Simulation summary

LAK with a full core hole on r²SCAN geometries run on amorphous In-Ga oxide (In:Ga = 1:5), O atom (neighbours Ga at 1.86 Å (which has 4 O), Ga at 1.90 Å (4 O), Ga at 1.92 Å (4 O); 3.82 Å from the defect) at an O vacancy (charge +2; the missing O was bonded to 1 In and 2 Ga; nearest metals In at 1.9 Å, Ga at 2.0 Å, Ga at 2.6 Å, Ga at 2.7 Å and In at 3.3 Å), 1 eV broadening, energy scale calibrated to ZnO's measured peak (remark: not checked against measurements; a learned potential made the glass; includes a lasting rearrangement of the glass) finished: σ_peak (O K-edge absorption, 1st of 2 peaks) = 1.38 Mb, σ_peak (O K-edge, 2nd of 2 peaks) = 0.85 Mb
r²SCAN with a full core hole run on a-InGaZnO (In:Ga:Zn = 3:2:1), O atom (neighbours Ga at 1.87 Å (which has 5 O), In at 2.11 Å (6 O), In at 2.12 Å (6 O)), defect-free, quenched sample 7, 1 eV broadening, energy scale calibrated to ZnO's measured peak (remark: not checked against measurements; a learned potential made the glass) finished: σ_peak (O K-edge absorption, 1st of 2 peaks) = 1.22 Mb, σ_peak (O K-edge, 2nd of 2 peaks) = 1.04 Mb
LAK with a full core hole on r²SCAN geometries run on amorphous Ga2O3, O atom (neighbours Ga at 1.82 Å (which has 4 O), Ga at 1.86 Å (5 O), Ga at 2.16 Å (5 O)), defect-free, quenched sample 6, rearranged to a lower form, 1 eV broadening, energy scale calibrated to ZnO's measured peak (remark: not checked against measurements; a learned potential made the glass) finished: σ_peak (O K-edge absorption, 1st of 3 peaks) = 0.93 Mb, σ_peak (O K-edge, 2nd of 3 peaks) = 0.91 Mb, peak absorption cross section σ_peak at the oxygen K edge (3rd peak out of 3) = 0.72 Mb
LAK with a full core hole on r²SCAN geometries run on low-density amorphous InGaZnO4 (5.53 g/cm³), O atom (neighbours Ga at 1.81 Å (which has 4 O), Ga at 1.83 Å (4 O), In at 2.18 Å (6 O)), defect-free, quenched sample 5, 1 eV broadening, energy scale calibrated to ZnO's measured peak (remark: not checked against measurements; a learned potential made the glass) finished: σ_peak (O K-edge absorption, 1st of 3 peaks) = 0.81 Mb, σ_peak (O K-edge, 2nd of 3 peaks) = 1.00 Mb, peak absorption cross section σ_peak at the oxygen K edge (3rd peak out of 3) = 0.37 Mb
r²SCAN with a full core hole run on amorphous In-Ga-Zn oxide (In:Ga:Zn = 2:3:1), O atom (neighbours In at 2.05 Å (which has 4 O), In at 2.08 Å (5 O), In at 2.11 Å (5 O)), defect-free, quenched sample 7, 1 eV broadening, energy scale calibrated to ZnO's measured peak (remark: not checked against measurements; a learned potential made the glass) finished: σ_peak (O K-edge absorption, 1st of 3 peaks) = 0.83 Mb, σ_peak (O K-edge, 2nd of 3 peaks) = 1.01 Mb, peak absorption cross section σ_peak at the oxygen K edge (3rd peak out of 3) = 0.87 Mb
r²SCAN with half a core hole run on a-InGaZnO (In:Ga:Zn = 4:1:1), O atom (neighbours Ga at 1.83 Å (which has 4 O), In at 2.06 Å (5 O), In at 2.11 Å (5 O); 2.66 Å from the defect) at an O vacancy (charge +2; the missing O was bonded to 2 In and 1 Ga; nearest metals In at 2.3 Å, Ga at 2.6 Å, In at 2.8 Å, Zn at 3.0 Å and In at 3.8 Å), 1 eV broadening, energy scale calibrated to ZnO's measured peak (remark: not checked against measurements; a learned potential made the glass) finished: σ_peak (O K-edge absorption, 1st of 2 peaks) = 0.94 Mb, σ_peak (O K-edge, 2nd of 2 peaks) = 1.05 Mb
r²SCAN with a full core hole run on amorphous In-Ga mixed oxide with a molar In-to-Ga ratio of 1:1, O atom (neighbours Ga at 2.01 Å (which has 5 O), In at 2.16 Å (5 O), In at 2.24 Å (4 O), In at 2.34 Å (6 O); 2.62 Å from the defect) at an O vacancy (charge +2; the missing O was bonded to 2 In and 1 Ga; nearest metals In at 2.3 Å, In at 2.4 Å, Ga at 3.3 Å, In at 3.4 Å and In at 3.6 Å), 1 eV broadening, energy scale calibrated to ZnO's measured peak (remark: not checked against measurements; a learned potential made the glass) finished: σ_peak (O K-edge absorption, 1st of 2 peaks) = 1.29 Mb, σ_peak (O K-edge, 2nd of 2 peaks) = 0.63 Mb
r²SCAN with a full core hole run on amorphous In-Ga-Zn oxide (In:Ga:Zn = 1:4:1), O atom (neighbours Ga at 1.84 Å (which has 4 O), Ga at 1.87 Å (4 O), Ga at 1.88 Å (4 O); 2.55 Å from the defect) at an O vacancy (charge 0; the missing O was bonded to 3 Ga; nearest metals Ga at 1.4 Å, Ga at 1.7 Å, Ga at 2.4 Å, Ga at 3.5 Å and In at 3.6 Å), 1 eV broadening, energy scale calibrated to ZnO's measured peak (remark: not checked against measurements; a learned potential made the glass) finished: oxygen K-shell absorption cross-section σ at the spectrum's only peak = 1.25 Mb